compound, case, functional, remark, binding energy (positive if bound) relative to interstitial F 5.2 Å into the amorphous GeO2 (Fermi level at the CBM of Ge) [eV]
a Ge dangling bond (backed by three O) with added F near the interface of nitrided GeO2 on Ge(001), 5.1 Å into the amorphous GeO2 from interface 1, HSE06, "one site in one model; the site was built around H, so may be tight; a lower structure may be missing; not checked against measurements", 0.89